DFT results

| compound | space group | system | method | remark | result |
|---|---|---|---|---|---|
| ZrSi2 | Cmcm | free-standing 1.19 nm thick (110) film, 20 atomic layers, both faces Si-terminated and cut 0.37 Å above the next Si layer, 300 K, current along [001] | PBEsol + non-self-consistent spin-orbit coupling on rescaled r2SCAN geometries | not checked against measurements | ballistic conductance per width 3.81 G₀/nm; ballistic conductance per cross-sectional area 0.249 ×10¹⁵ S/m²; ratio to the bulk's ballistic conductance per area 0.661; ratio to the bulk's conductivity (at the same constant relaxation time) 0.356 |
| adsorbate-free Co(0001) | - | surface Co atom (bonded to 9 Co, and to S of the adsorbate; 0.1 Å above the adsorbate-free surface's top heavy atom; one of 2 alike) beside intact adsorbed PhSH, θ = 1.19 nm⁻² | r2SCAN ΔSCF on r2SCAN+rVV10 geometries | its lab check passed, but had no case like this; its calibration, in a metal, may not carry over; at best metastable, as a reacted form is lower; about the mean of a spin-split line | core-level Co 2p3/2 binding energy (from the Fermi level, calibrated to one measured line) 778.34 eV |
| SiO2 on 4H-SiC(1-100) | - | C atom (bonded to 1 C at 1.66 Å and 3 Si at 1.88 to 1.94 Å; bonded to the added C; 1.3 Å into the 4H-SiC from the interface) at C on Si's site (charge 0; 2.0 Å into the 4H-SiC from the interface) in a stack | HSE06 ΔSCF | atoms' shifts narrowly missed their lab check; one small model of the interface | core-level C 1s binding-energy shift (relative to the same atom without the defect) 0.65 eV |
| corundum (Al2O3) | - | gallium-oxygen pair (Ga_Al–O_i), charge-state-specific ground-state geometry | DD-r2SCAN | the supercell may bias an open shell's anisotropy; not checked against measurements | lowest principal value of the elastic dipole (positive if it expands the crystal) (charge +1, Fermi level at the valence band top) 14.7 eV; middle principal value of the elastic dipole (positive if it expands the crystal) (charge +1, Fermi level at the valence band top) 17.5 eV; highest principal value of the elastic dipole (positive if it expands the crystal) (charge +1, Fermi level at the valence band top) 30.3 eV |
| CO/GaN(0001), H on 3/4 of the outermost Ga atoms | - | 0.95 intact molecules per nm² | RPBE-D3//r2SCAN+rVV10 | not checked against measurements; the slab has an unscreened polarization field | adsorption energy (negative if bound) -0.61 eV |
| interstitial hydrogen near the interface of SiO2 with Si0.75Ge0.25(110) pseudomorphically strained to Si | - | 0.4 Å into the amorphous SiO2 from interface 1, bonded to 1 Si at charge +1, bonded to 1 Si at charge -1, Fermi level at the VBM of Si0.75Ge0.25, against H2 molecules | DFT-r2SCAN | one site in one model; its rebonding leaves an atom further out short of a bond; not checked against measurements | formation energy (charge -1) 1.23 eV |
| SiH2I2* dissociation to SiH2I* + I* on the Co/Si termination of CoSi(100), Cp-precovered at 1.9 nm⁻² | - | 1.56 nm² of surface per periodic cell | optB88-vdW//rev-vdW-DF2 | the same calculation in rev-vdW-DF2 missed its lab check on clean surfaces' barriers; the barrier may be too high, as the path starts above the reactants' lowest state; the clean surface's cell may differ in width | energy of the transition state less that on the clean surface, both relative to the gas 0.46 eV |
| polar orthorhombic (Pca21) HfO2 with Er on 6.25% of the cation sites and compensating vacancies on 1.56% of the O sites | - | (001) thin film, +2% epitaxial strain, one Hf30Er2O63 SQS supercell, lowest unconstrained path found for ferroelectric switching of 32 f.u. | r2SCAN+rVV10 | the saddle is unconfirmed; 4f levels left out | volume per cation site (at the transition state) 34.73 Å³; calculated band gap (at the transition state) 4.05 eV |
| 3C-SiC | F-43m | silicon-site silver (AgSi), 3C polytype, charge 0, spin 3/2, about Td symmetry, nucleus: Si with 4 C at 1.88 to 1.89 Å, 6.18 Å from the atom with the most spin, mean of 12 alike | DD-PBE0 on HSE06 geometries | the isotropic part lacks core polarization | isotropic ²⁹Si hyperfine coupling a -0.66 MHz; axial ²⁹Si hyperfine coupling b (A∥ = a + 2b) -0.35 MHz |
| S-for-Si substitution near the Si3N4/Si(001) interface | - | in the silicon, 3.3 Å away from interface 1 | HISS | one site in one model; shallow levels aren't counted | stable charge with the Fermi level at the VBM of Si 2 e; stable charge with the Fermi level at the CBM of Si 0.00 e |
| C on N's site with added H near the interface of Al2O3 on GaN(0001) | - | 6.1 Å inside GaN from interface 2, Al2O3/GaN on the (000-1) N face | HISS | one site in one model; one charge is only metastable; the passivant doesn't stay bonded at the defect; the same calculation in HSE06 missed its lab check | transition level above valence band of GaN (+1/0) -0.01 eV |
| alpha-quartz SiO2 | - | carbon-sodium pair (C_O–Na_i), charge-state-specific ground-state geometry | HSEsol | the supercell may bias an open shell's anisotropy; not checked against measurements | slope of the formation energy with tensile biaxial strain in the (001) plane (charge 0) -95 meV/%; slope of the formation energy with tensile strain under uniaxial stress along [100] (charge 0, minimum over orientations) -60 meV/%; slope of the formation energy with tensile strain under uniaxial stress along [100] (charge 0, maximum over orientations) -20 meV/% |
| In-Zn-O in the amorphous phase (In:Zn at. ratio 1:3) | - | Zn atom (bonded to 5 O at 2.02 to 2.10 Å), quenched structure 7, no defects | DFT-r2SCAN | such values missed their lab check; a learned potential made the glass | quadrupole coupling C_Q of ⁶⁷Zn 17.3 MHz; field-gradient asymmetry η 0.46 |
| a shorted capacitor of tetragonal (P4mm) BaTiO3 (001) between Pt(001) electrodes | - | 17 cation planes thick, ending in BaO, fcc Pt strained to fit the film, abrupt single-domain model, with La in place of all the outermost cations at its top interface, polarized away from the top interface, planes counted from the interface that the polarization points away from | r2SCAN+rVV10 | not checked against measurements | mean cation Bader charge in cation plane 13 1.56 e; mean cation Bader charge in cation plane 14 2.28 e; mean cation Bader charge in cation plane 15 1.57 e; mean cation Bader charge in cation plane 16 2.27 e; mean cation Bader charge in cation plane 17 1.54 e |
| AlF3 | - | recoiling F atom, α-AlF3 structure, bonded to 2 Al, 176-atom cell at 0 K, kicked about 3° off [-1010], 78° from pointing at a bonded neighbour, on a line that passes 0.2 Å from the F atom 3.4 Å ahead | r2SCAN molecular dynamics | - | greatest kinetic energy of any other atom (after a recoil of 11.9 eV) 3.2 eV; greatest kinetic energy of any other atom (after a recoil of 14.3 eV) 4.9 eV; greatest kinetic energy of any other atom (after a recoil of 17.2 eV) 7.1 eV; greatest kinetic energy of any other atom (after a recoil of 18.8 eV) 8.2 eV; greatest kinetic energy of any other atom (after a recoil of 20.6 eV) 9.6 eV |
| antipolar Pbca phase of ZrO2 with Tm substituted on 18.8% of the cation sites and 4.69% of the O sites vacant for charge compensation | - | no applied stress, one SQS realization with cell contents Zr26Tm6O61 | DFT-PBEsol | not checked against measurements; a more distorted form of the stress-free antipolar phase is lower | shortest edge of the pseudocubic cell 5.115 Å; middle edge of the pseudocubic cell 5.120 Å; longest edge of the pseudocubic cell 5.222 Å |